First-principles data

Crystal	Space group	Functional	Remark	Result
CuAg2C3N3SeS2	Cm	PBEsol	-	hole effective mass (harmonic mean over directions) 0.627 m0; VRH shear modulus G 9.06 GPa; aggregate Young's modulus Y (VRH) 25.18 GPa; highest zone-center phonon frequency of the computed cell 2191 cm-1; ΔE_mix vs. Cm CuAg2C3N3S3 and Cm CuAg2C3N3Se3 -1.352 meV/atom; Voigt-Reuss-Hill Poisson ratio ν_VRH 0.389
Li2CdSnBr6	R3	AM05	-	hole effective mass (harmonic mean over directions) 2.249 m0
CsKH2I4	I422	PBEsol	-	hole effective mass (harmonic mean over directions) 0.812 m0; VRH shear modulus G 3.65 GPa; aggregate Young's modulus Y (VRH) 9.72 GPa; single-crystal elastic constant C11 14.97 GPa; single-crystal elastic constant C12 12.26 GPa
Cd3Hg2Zn2S7	R3m	r²SCAN	-	hole effective mass (harmonic mean over directions) 0.354 m0
HfTi3N4Br4	Pm	MGGAC	-	hole effective mass (harmonic mean over directions) 1.103 m0
Cd2AlPO2	Cmc21	r²SCAN	doubtful	hole effective mass (harmonic mean over directions) 0.981 m0
BaCaH2N2	I41md	TPSS	doubtful	hole effective mass (harmonic mean over directions) 0.894 m0
Rb2SrCd2O4	C2/m	PBEsol	doubtful	hole effective mass (harmonic mean over directions) 1.432 m0
Co4As2P2SeS3	P1	PBEsol	doubtful	hole effective mass (harmonic mean over directions) 0.464 m0
MgGaPO	Pca21	PBEsol	-	hole effective mass (harmonic mean over directions) 2.265 m0; VRH shear modulus G 38.60 GPa; aggregate Young's modulus Y (VRH) 101.3 GPa; Voigt-Reuss-Hill Poisson ratio ν_VRH 0.313; longitudinal sound velocity vl (polycrystalline) 6.200 km/s
CsLiTeBr6	P312	PBEsol+D3	doubtful	hole effective mass (harmonic mean over directions) 4.677 m0
YScO2S	P4mm	PBEsol	-	hole effective mass (harmonic mean over directions) 0.877 m0; VRH shear modulus G 36.03 GPa; aggregate Young's modulus Y (VRH) 97.15 GPa; single-crystal elastic constant C11 200.5 GPa; single-crystal elastic constant C12 64.85 GPa